Cs₂TlAs₄P₃ in Cc, no. 9 | r2SCAN+rVV10 | net magnetic moment μ: 0.00 μ_B/atom
Ag₃Zn₅Al₃ in P3m1, no. 156 | r2SCAN | net magnetic moment μ: 0.00 μ_B/atom
LiLuMo₃O₈ in P6₃mc, no. 186 | r2SCAN+U | net magnetic moment μ: 0.00 μ_B/atom
ZrSnO₄ in Pmn2₁, no. 31 | r2SCAN | net magnetic moment μ: 0.00 μ_B/atom
W5MoTe12 in P-62m | HSE06 | net magnetic moment μ: 0.00 μ_B/atom
Y₂Bi₃Te in P4/nmm, no. 129 | r2SCAN+rVV10 | net magnetic moment μ: 0.00 μ_B/atom
KBa₆In₂O₆ in I4/mmm, no. 139 | PBEsol | net magnetic moment μ: 0.00 μ_B/atom
Zn₂Pt₂SnO₈ in Cmc2₁, no. 36 | r2SCAN | net magnetic moment μ: 0.00 μ_B/atom
AcIn₃ in Pm3̄m, no. 221 | PBEsol | net magnetic moment μ: 0.00 μ_B/atom
PClF₄ in Cmcm, no. 63 | r2SCAN+rVV10 | net magnetic moment μ: 0.00 μ_B/atom
Zr₆TiN₆H₂ in R3̄m, no. 166 | r2SCAN | net magnetic moment μ: 0.00 μ_B/atom
Sr₆V₅MoO₁₈ in P3̄m1, no. 164 | r2SCAN (remark: the magnetic order is undecided) | net magnetic moment μ: 0.02 μ_B/atom
Na₆MgCl₈ in Fm3̄m, no. 225 | r2SCAN | net magnetic moment μ: 0.00 μ_B/atom
HfSe3 in P21/m | HSE06+D3 | net magnetic moment μ: 0.00 μ_B/atom
DyTa₄Hg₅ in Cmmm, no. 65 | r2SCAN (remark: 4f moments left out) | net magnetic moment μ: 0.00 μ_B/atom
Tm₂NiSn₆ in Cmmm, no. 65 | r2SCAN (remark: 4f moments left out) | net magnetic moment μ: 0.00 μ_B/atom
InPaO3 in Pm-3m | r2SCANh | net magnetic moment μ: 0.00 μ_B/atom
HfTe in P6̄m2, no. 187 | r2SCAN+rVV10 | net magnetic moment μ: 0.00 μ_B/atom
ZnGe5P2 in P-4m2 | r2SCAN | net magnetic moment μ: 0.00 μ_B/atom
ZnCr(BO3)2 in R-3 | r2SCAN+U | net magnetic moment μ: 0.20 μ_B/atom
In3SnO6 in Ia-3 | r2SCAN+rVV10 | net magnetic moment μ: 0.00 μ_B/atom
Li₂Zr₄N₅ in P3̄m1, no. 164 | r2SCAN | net magnetic moment μ: 0.00 μ_B/atom
BeMoO4 in F-43m | PBEsol | net magnetic moment μ: 0.00 μ_B/atom
RuSbAs in P21/c | r2SCAN+rVV10 | net magnetic moment μ: 0.00 μ_B/atom